Computed values

| crystal | system | theory | remark | result |
|---|---|---|---|---|
| Re(0001)–LaAlO$_{3}$(10$\bar{1}$0) (rhombohedral perovskite structure) interface | - | r2SCAN+rVV10 with HSE06 band edges | - | barrier height Φ$_{Bn}$ 1.84 eV |
| In$_{0.125}$Al$_{0.625}$Ga$_{0.25}$N–In$_{0.125}$Al$_{0.4375}$Ga$_{0.4375}$N heterointerface on a (0001) GaN substrate | - | HSE06 + SOC | this method failed a lab check: barrier for holes | valence band offset (first layer relative to the second layer) -0.020 eV |
| P4/mbm Ta$_{3}$B$_{2}$(100)/I4$_{1}$/amd TbVO$_{4}$(110) interface | - | r2SCAN+rVV10 with HSE06 band edges | this method failed a lab check: a barrier's change between two metals on one substrate; 4f levels left out | barrier height Φ$_{Bn}$ 0.41 eV; barrier height Φ$_{Bp}$ 4.05 eV |
| crystalline MoTaC2 on amorphous HfO2 with 7 O/nm² between them | - | r²SCAN | a learned potential made the glass | vacuum work function of the separated metal slab 5.543 eV |
| C in place of Si at the interface of Sc3Si5(11-20) on Si(001) | 1.12×10¹⁴ per cm² | r²SCAN | another sort of site lies lower; an idealized interface; this method failed its lab check | E$_{seg}$ (from bulk Si) -0.51 eV; segregation energy from bulk Sc$_{3}$Si$_{5}$ -0.93 eV; partitioning energy (bulk Sc$_{3}$Si$_{5}$ minus bulk Si) 0.42 eV; electron barrier change due to interface doping, Φ$_{Bn}$(doped) − Φ$_{Bn}$(clean) 0.07 eV |
| P6$_{3}$/mcm Mn$_{5}$Ge$_{3}$(0001) on top of P$\bar{3}$m1 SrZn$_{2}$P$_{2}$(0001) | - | r2SCAN+rVV10 | - | shortest film–substrate distance 2.28 Å; interfacial dipole energy -1.02 eV |
| I4/mcm Ta$_{2}$Ni(101) on top of Pm$\bar{3}$m CsPbF$_{3}$(100) | - | r2SCAN+rVV10 | - | shortest film–substrate distance 1.96 Å; interfacial dipole energy -0.68 eV |
| largely disordered Be$_{3}$Mo deposited on a-Al$_{2}$O$_{3}$, with 2 O/nm² at the interface | - | r2SCAN with HSE06 band edges | a learned potential made the glass; doubtful | barrier height Φ$_{Bp}$ 4.301 eV |